{"compound": "GeTi", "space_group": "Pnma, no. 62", "method": "DFT-LDA", "atomic volume [A^3/atom]": 15.2}
{"compound": "half-Heusler AlLiSn", "method": "PET-MAD-S 1.6 (machine-learned potential)", "atomic volume [A^3/atom]": 22.0}
{"compound": "CH4", "space_group": "C2/c, no. 15", "system": "external pressure of 8 GPa", "method": "r2SCAN+D3(BJ)", "atomic volume [A^3/atom]": 5.6}
{"compound": "AlGaNi2", "space_group": "P4/mmm, no. 123", "method": "PET-OMat-S (machine-learned potential)", "atomic volume [A^3/atom]": 12.2}